- BiAs₃O₆ in P1̄, no. 2: r²SCAN+rVV10 mass per unit volume 5.74 g cm⁻³, formation energy with respect to competing phases 11 meV atom⁻¹, cohesive energy 4.22 eV atom⁻¹